First-principles data

1. AlGeO₃ (P3̄1m, trigonal): r²SCAN+rVV10 with independent particles and G0W0's gap, at 230 nm refractive-index anisotropy Δn at 230 nm (when below the direct energy gap) 0.109, refractive index n at 230 nm (below the direct band gap) 1.89